First-principles data

Task: estimate the r2SCAN result for Mo2Mn (I4/mmm) (on the lattice of Nb2Mn).
Answer: net spin moment 0.85 μB per atom

Q: What does LDA give for tetragonal InPt2U2 (P4/mbm, #127) (remark: not the ground state)?
A: The net spin moment is 0.59 μB per atom.

Task: estimate the PBEsol result for cubic Co2Pu (Fd-3m, #227) (remark: doubtful).
Answer: net spin moment 1.10 μB per atom

Q: What does PBEsol+SOC give for Fe3Ni (P2/m)?
A: The net spin moment is 2.03 μB per atom.

Task: estimate the r2SCAN result for tetragonal CoIn6Ni (P4/mmm, #123).
Answer: net spin moment 0.14 μB per atom

Task: estimate the WC result for orthorhombic Co5Fe3 (Cmmm, #65).
Answer: net spin moment 2.05 μB per atom

Task: estimate the PBEsol result for monoclinic CrI3Rb (C2/m, #12).
Answer: net spin moment 0.80 μB per atom

Q: What does PBEsol give for ZrRuCo4 (F-43m) (+2% biaxial strain in the (001) plane, other dimensions held)?
A: The net spin moment is 1.09 μB per atom.

Q: What does r2SCAN give for orthorhombic Co4Ni3Ru (Pmmm, #47)?
A: The net spin moment is 1.37 μB per atom.

Task: estimate the r2SCAN+SOC result for cubic CrCu3 (Pm-3m, #221) (remark: not the ground state).
Answer: net spin moment 1.09 μB per atom

Task: estimate the r2SCAN result for V2MnSn5Si (C2) (+3.6% biaxial strain in the (001) plane).
Answer: net spin moment 0.71 μB per atom

Task: estimate the r2SCAN result for tetragonal Co8Fe2TaW (P-4m2, #115).
Answer: net spin moment 1.41 μB per atom

Q: What does LDA give for Mn2IrO4 (P2/m)?
A: The net spin moment is 1.27 μB per atom.

Q: What does HSE06 give for monoclinic CMn2 (C2/m, #12) (udud magnetic order)?
A: The net spin moment is 0.05 μB per atom.

Task: estimate the PBEsol result for orthorhombic Fe8Ni3Pd3Pt2 (Amm2, #38).
Answer: net spin moment 1.61 μB per atom

Q: What does SOGGA11 give for trigonal CoFeIn (P3m1, #156)?
A: The net spin moment is 0.98 μB per atom.

Task: estimate the r2SCAN+D4 result for CuZnO2 (I41/amd).
Answer: net spin moment 0.25 μB per atom

Task: estimate the EV93 result for orthorhombic InMnPd6 (Cmcm, #63).
Answer: net spin moment 0.59 μB per atom

Q: What does PBEsol give for tetragonal Bi2FeO6Ru (P4/mmm, #123) (at 20 gigapascals)?
A: The net spin moment is 0.32 μB per atom.

Task: estimate the TASK result for tetragonal CsMnO4Rb2 (I-42m, #121).
Answer: net spin moment 0.25 μB per atom

Task: estimate the PBEsol result for CrNiAl2 (P4/mmm).
Answer: net spin moment 0.51 μB per atom

Task: estimate the r2SCAN result for CaRhCoP2 (I-4m2) (+1.5% biaxial strain in the (100) plane).
Answer: net spin moment 0.21 μB per atom

Q: What does LDA give for beta-O (R-3m) (+2% biaxial strain in the (0001) plane)?
A: The net spin moment is 1.00 μB per atom.

Task: estimate the OFR2 result for tetragonal ClCoIO2Sr2 (I4mm, #107).
Answer: net spin moment 0.37 μB per atom

Q: What does r2SCAN give for Mn6ZnSn (Pm)?
A: The net spin moment is 0.02 μB per atom.

Task: estimate the r2SCAN result for orthorhombic CoN2 (Pnnm, #58).
Answer: net spin moment 0.19 μB per atom

Q: What does r2SCAN give for CaTi2O4-type Fe3O4 (at 5 gigapascals) (remark: not the ground state)?
A: The net spin moment is 2.00 μB per atom.
Experimentally, Fe3O4 (spinel, Fd-3m) at ambient pressure has a saturation moment per atom of 0.6 μB.

Task: estimate the PBEsol result for an atomically thin sheet of AsCrS4.
Answer: net spin moment 0.32 μB per atom

Q: What does SOGGA11 give for monoclinic Co7Ni3 (C2/m, #12)?
A: The net spin moment is 1.30 μB per atom.

Q: What does r2SCAN+rVV10 give for MnIr3O8 (R-3m) (remark: doubtful)?
A: The net spin moment is 0.00 μB per atom.

Task: estimate the HSE06 result for rhombohedral Cr3Cu2NbS8 (R-3m, #166).
Answer: net spin moment 0.64 μB per atom

Task: estimate the PBEsol result for tetragonal Co5Si3U (P4/mmm, #123) (under biaxial strain of +2.25% in the (001) plane, other dimensions fixed) (remark: doubtful: a control may not isolate what it is meant to, or may not be quite as described).
Answer: net spin moment 0.65 μB per atom